Computed values

Compound & Case & Theory & Remark & Result \\
\hline
loss of H⁺ from the C₃H₈NO₂S⁺ cation to give neutral C₃H₇NO₂S in water & ligand, in any protonation state: L-cysteinate & r²SCAN-D4/SMD//B3LYP-D4 with 12 explicit outer waters & the method's mean absolute error on like measurements is 2.0 log units & ionisation constant pKa at 25 °C 0.5 \\
aqueous equilibrium C3H12N2²⁺ ⇌ C3H11N2⁺ + H⁺ & ligand, in any protonation state: 1,3-diaminopropane & r²SCAN-D4/SMD//B3LYP-D4 with 12 explicit outer waters & the method's mean absolute error on like measurements is 2.0 log units; a structure keeps a stray imaginary mode & ionisation constant pKa at 25 °C 8.1 \\
acid dissociation [VOF₃(HF)(H₂O)] ⇌ [VOF₄(H₂O)]⁻ + H⁺ in water & - & DLPNO-CCSD(T)/CBS//B3LYP-D4 plus ωB97M-V/SMD solvation with no outer waters and a literature proton hydration energy & the same calculation in ωB97M-V/SMD missed its lab check; the method's mean absolute error on like measurements is 4.4 log units & ionisation constant pKa at 25 °C -8.7 \\
acid dissociation [GaCl(H₂O)₅]²⁺ ⇌ [GaCl(OH)(H₂O)₄]⁺ + H⁺ in water & - & LC-ωPBE-D3(BJ)/SMD//B3LYP-D4 with no outer waters and a literature proton hydration energy & the same calculation in ωB97M-V/SMD missed its lab check; the method's mean absolute error on like measurements is 4.1 log units & ionisation constant pKa at 25 °C 0.4 \\
aqueous deprotonation reaction [Zn(C₂H₄NO₂)(H₂O)₄]⁺ → [Zn(C₂H₄NO₂)(OH)(H₂O)₃] + H⁺ & ligand, in any protonation state: glycinate & r²SCAN-D4/SMD//B3LYP-D4 with 12 explicit outer waters & the same calculation in ωB97M-V/SMD missed its lab check; the method's mean absolute error on like measurements is 2.6 log units & ionisation constant pKa at 25 °C 7.4 \\
dissociation of [Ge(H₃SiO₄)(OH)₄]⁻ into [Ge(H₂SiO₄)(OH)₄]²⁻ and H⁺ in water & ligand, in any protonation state: silicate & PBE0-D3(BJ)/SMD//B3LYP-D4 with 12 explicit outer waters & the same calculation in ωB97M-V/SMD missed its lab check; the method's mean absolute error on like measurements is 2.2 log units & ionisation constant pKa at 25 °C 9.3 \\
the aqueous equilibrium [NbO(C3H2O4)(OH)(H2O)2] ⇌ [NbO(C3H2O4)(OH)2(H2O)]⁻ + H⁺ & ligand, in any protonation state: malonate & PBE0-D3(BJ)/SMD//B3LYP-D4 with no outer waters and a literature proton hydration energy & the same calculation in ωB97M-V/SMD missed its lab check; the method's mean absolute error on like measurements is 4.1 log units & ionisation constant pKa at 25 °C -0.4 \\
acid dissociation [Ni(C₂H₈N₂)(H₂O)₄]²⁺ ⇌ [Ni(C₂H₈N₂)(OH)(H₂O)₃]⁺ + H⁺ in water & ligand, in any protonation state: ethylenediamine & r²SCAN-D4/SMD//B3LYP-D4 with 12 explicit outer waters & the same calculation in ωB97M-V/SMD missed its lab check; the method's mean absolute error on like measurements is 2.6 log units & ionisation constant pKa at 25 °C 5.6 \\
aqueous deprotonation reaction [P(OH)₄]⁺ → [PO(OH)₃] + H⁺ & - & ωB97M-V/SMD//B3LYP-D4 with 12 explicit outer waters & this method missed its lab check; the method's mean absolute error on like measurements is 1.6 log units; a structure keeps a stray imaginary mode; a species often fell apart among outer waters & ionisation constant pKa at 25 °C 0.0; standard Gibbs free energy of reaction at 25 °C 0.0 kJ mol⁻¹ \\
the aqueous equilibrium [Ge(OH)4] + H2O ⇌ [Ge(OH)5]⁻ + H⁺ & - & DLPNO-CCSD(T)/CBS//B3LYP-D4 plus ωB97M-V/SMD solvation with no outer waters and a literature proton hydration energy & the same calculation in ωB97M-V/SMD missed its lab check; the method's mean absolute error on like measurements is 4.4 log units & ionisation constant pKa at 25 °C 14.5 \\
acid dissociation [SnCl₃(OH)(H₂O)₂] ⇌ [SnCl₃(OH)₂(H₂O)]⁻ + H⁺ in water & - & PBE0-D3(BJ)/SMD//B3LYP-D4 with no outer waters and a literature proton hydration energy & the same calculation in ωB97M-V/SMD missed its lab check; the method's mean absolute error on like measurements is 4.1 log units & ionisation constant pKa at 25 °C 2.5 \\
loss of H⁺ from the C₃H₄NS⁺ cation to give neutral C₃H₃NS in water & ligand, in any protonation state: thiazole & ωB97M-V/SMD//B3LYP-D4 with no outer waters and a literature proton hydration energy & this method missed its lab check; the method's mean absolute error on like measurements is 3.0 log units & ionisation constant pKa at 25 °C -1.4; standard Gibbs free energy of reaction at 25 °C -7.8 kJ mol⁻¹ \\
the aqueous equilibrium [Ni(NH3)3(H2O)3]²⁺ ⇌ [Ni(NH3)3(OH)(H2O)2]⁺ + H⁺ & - & ωB97M-V/SMD//B3LYP-D4 with 12 explicit outer waters & this method missed its lab check; the method's mean absolute error on like measurements is 1.6 log units & ionisation constant pKa at 25 °C 9.0; standard Gibbs free energy of reaction at 25 °C 51.3 kJ mol⁻¹ \\
the aqueous equilibrium [GaF2(H2O)4]⁺ ⇌ [GaF2(OH)(H2O)3] + H⁺ & - & ωB97M-V/C-PCM//B3LYP-D4 with no outer waters and a literature proton hydration energy & the same calculation in ωB97M-V/SMD missed its lab check & ionisation constant pKa at 25 °C 1.7 \\
aqueous deprotonation reaction [Mg(HO₂)(H₂O)₅]⁺ → [Mg(HO₂)(OH)(H₂O)₄] + H⁺ & ligand, in any protonation state: peroxide & r²SCAN-D4/SMD//B3LYP-D4 with 12 explicit outer waters & the same calculation in ωB97M-V/SMD missed its lab check; the method's mean absolute error on like measurements is 2.6 log units & ionisation constant pKa at 25 °C 8.4 \\
aqueous equilibrium [Ce(C3H3O4)(H2O)7]²⁺ + H2O ⇌ [Ce(C3H2O4)(H2O)8]⁺ + H⁺ & ligand, in any protonation state: malonate & PBE0-D3(BJ)/SMD//B3LYP-D4 with no outer waters and a literature proton hydration energy & the same calculation in ωB97M-V/SMD missed its lab check; the method's mean absolute error on like measurements is 4.1 log units & ionisation constant pKa at 25 °C 4.6 \\
ionization equilibrium [Co(C₂HO₄)(H₂O)₅]⁺ ⇌ H⁺ + [Co(C₂O₄)(H₂O)₄] + H₂O in aqueous media & ligand, in any protonation state: oxalate & r²SCAN-D4/SMD//B3LYP-D4 with 12 explicit outer waters & the same calculation in ωB97M-V/SMD missed its lab check; the method's mean absolute error on like measurements is 2.6 log units & ionisation constant pKa at 25 °C -2.7 \\
acid dissociation [WO₂(C₂H₄O₂)(OH)₂(H₂O)] ⇌ [WO₂(C₂H₃O₂)(OH)₂(H₂O)]⁻ + H⁺ in water & ligand, in any protonation state: acetate & r²SCAN-D4/SMD//B3LYP-D4 with 12 explicit outer waters & the same calculation in ωB97M-V/SMD missed its lab check; the method's mean absolute error on like measurements is 2.6 log units & ionisation constant pKa at 25 °C 1.0 \\
the aqueous equilibrium [VOCl(OH)(H2O)3]⁺ ⇌ [VO2Cl(H2O)3] + H⁺ & - & r²SCAN-D4/SMD//B3LYP-D4 with 12 explicit outer waters & the same calculation in ωB97M-V/SMD missed its lab check; the method's mean absolute error on like measurements is 2.6 log units & ionisation constant pKa at 25 °C -1.3 \\
acid dissociation [Cu(CH₂N₅)(H₂O)] ⇌ [Cu(CH₂N₅)(OH)]⁻ + H⁺ in water & ligand, in any protonation state: 5-aminotetrazolate & PBE0-D3(BJ)/SMD//B3LYP-D4 with no outer waters and a literature proton hydration energy & the same calculation in ωB97M-V/SMD missed its lab check; the method's mean absolute error on like measurements is 4.1 log units & ionisation constant pKa at 25 °C 9.3 \\
dissociation of [WO(O₂)₂(OH)(H₂O)]⁻ into [WO(O₂)₂(OH)₂]²⁻ and H⁺ in water & ligand, in any protonation state: peroxide & r²SCAN-D4/SMD//B3LYP-D4 with 12 explicit outer waters & the same calculation in ωB97M-V/SMD missed its lab check; the method's mean absolute error on like measurements is 2.6 log units & ionisation constant pKa at 25 °C 8.5 \\
acid dissociation [AuCl(H₂O)] ⇌ [AuCl(OH)]⁻ + H⁺ in water & - & LC-ωPBE-D3(BJ)/SMD//B3LYP-D4 with no outer waters and a literature proton hydration energy & the same calculation in ωB97M-V/SMD missed its lab check; the method's mean absolute error on like measurements is 4.1 log units & ionisation constant pKa at 25 °C 7.9 \\
acid dissociation [AuCl(H₂O)₃]²⁺ ⇌ [AuCl(OH)(H₂O)₂]⁺ + H⁺ in water & - & ωB97M-V/SMD//B3LYP-D4 with 12 explicit outer waters plus a DLPNO-CCSD(T) correction found without them & the same calculation in ωB97M-V/SMD missed its lab check; the method's mean absolute error on like measurements is 1.9 log units & ionisation constant pKa at 25 °C -4.2 \\
acid dissociation [In(C₂H₄NO₂)(H₂O)₄]²⁺ ⇌ [In(C₂H₄NO₂)(OH)(H₂O)₃]⁺ + H⁺ in water & ligand, in any protonation state: glycinate & ωB97M-V/SMD//B3LYP-D4 with no outer waters and a literature proton hydration energy & this method missed its lab check; the method's mean absolute error on like measurements is 4.1 log units & ionisation constant pKa at 25 °C -0.2; standard Gibbs free energy of reaction at 25 °C -0.9 kJ mol⁻¹ \\